DFT results

With ωB97M-V/SMD//B3LYP-D4, we obtain for the second transition state in the aqueous cleavage of the Si-O bond of SiH3-OH by HF with H3O⁺ (3 further explicit waters, etchant at 1 mol/L, its parts already together, associative path; at this point: Si-O breaks and H transfer) a WBI of the Si–O bond to the leaving group of 0.19, a charge of the central Si in Knizia's intrinsic atomic orbital scheme of 1.07 e and an IAO partial charge of the leaving oxygen atom of -0.70 e.
Calculations on a Ga atom (neighbours O at 1.84, 1.84, 1.87 and 1.87 Å; nearest metal Zn at 2.86 Å; 3.72 Å from the defect) at interstitial H (charge +1; as a hydroxyl; nearest metals Zn at 2.3 Å, Zn at 2.3 Å, Zn at 2.5 Å, In at 2.6 Å and In at 2.7 Å) in amorphous In-Ga-Zn-O (In:Ga:Zn = 3:1:2) with LAK ΔSCF on r²SCAN geometries (remark: not checked against measurements; a learned potential made the glass; without the cell's charged background, about 0.2 eV higher per unit of positive charge) yield a Ga 2p core-level shift (CLS) from the mean Ga binding energy in the pristine film of -0.02 eV.
With r²SCAN+rVV10, we obtain for Mo-substitutional Os in freestanding ML 2H-MoS2 (remark: not checked against measurements) an E^f[D^0] with hcp Os and bcc Mo as reservoirs of 3.44 eV.
With PBEsol + a wind-force scattering model, we obtain for the jump of one solute Hf atom into a neighboring Rh vacancy in Rh [Fm-3m] (2.69 Å jump with fractional vector 0, 0.5, 0.5) (remark: the same calculation in r2SCAN missed its lab check; its sign is often wrong in transition metals) a wind effective valence times resistivity, K, with the current parallel to the atomic jump (negative sign for a wind force along the electron flow) of 68 μΩ·cm.
With PBE0-D4//rev-vdW-DF2, we obtain for solid CH3NOSi (SMILES O=C=N[SiH3]) (molecular crystal, space group Pnma, 4 formula units per primitive cell) (remark: the same calculation in rev-vdW-DF2 missed its lab check on differences between like compounds; melting and decomposition are ignored; a very soft mode may overstate the entropy and pressure) a common logarithm of the equilibrium vapor pressure in Pa at -150 °C of -3.3, a common logarithm of the equilibrium vapor pressure in Pa at -100 °C of 1.9, a common logarithm of the equilibrium vapor pressure in Pa at -50 °C of 4.7, a common logarithm of the equilibrium vapor pressure in Pa at 25 °C of 7.2 and a solid–vapour equilibrium temperature at 1 Torr of 176 K.
Calculations on one V atom on a free-standing 1H-WSe2 sheet with an isolated W vacancy with RPBE on r²SCAN+rVV10 geometries (remark: not checked against measurements; a trap on the path costs more to leave; from below, a trap on the path costs more to leave; leaving the opening costs more) yield an Eb(top→bottom) through the sheet, referenced to the landing site of 0.01 eV and an Eb(bottom→top) through the sheet, referenced to the landing site of 0.00 eV.
With scalar-relativistic r²SCAN, we obtain for the iodine–iridium neutral-atom pair in isolation (lowest electronic state found, spin-unrestricted) a twice the total spin projection (2S_z) at 0.9 Å of 0.00, a twice the total spin projection (2S_z) at 1 Å of 0.00, a twice the total spin projection (2S_z) at 1.1 Å of 0.00, a twice the total spin projection (2S_z) at 1.2 Å of 2, a twice the total spin projection (2S_z) at 1.3 Å of 2 and a twice the total spin projection (2S_z) at 1.4 Å of 2.
With transition-state theory on RPBE//r²SCAN+rVV10, we obtain for the reaction O-Hf(OEt)3* + H2O → O-Hf(OH)(OEt)2* + EtOH (co-reactant's ligand exchange; following O-H* + Hf(OEt)4 → O-Hf(OEt)3* + EtOH; the grafted Hf is bonded to one O and one OH of the surface) on low-cristobalite SiO2(101) with 4.9 single silanol groups per square nanometre (1.63 nm² cell) (remark: r2SCAN+rVV10 missed its lab check on barriers; the products lie above the transition state) a base-10 logarithm of the per-site rate (s⁻¹, per free site) of barrier crossing from the gas at 1 Torr and 300 °C of 2.5, a base-10 logarithm of the per-site rate (s⁻¹, per free site) of barrier crossing from the gas at 1 Torr and 400 °C of 2.4, a log10 of the rate coefficient in s⁻¹ for crossing the barrier out of the adsorbed state at 100 °C of 10.0, a log10 of the rate coefficient in s⁻¹ for crossing the barrier out of the adsorbed state at 200 °C of 10.5, a log10 of the rate coefficient in s⁻¹ for crossing the barrier out of the adsorbed state at 300 °C of 10.9 and a log10 of the rate coefficient in s⁻¹ for crossing the barrier out of the adsorbed state at 400 °C of 11.1.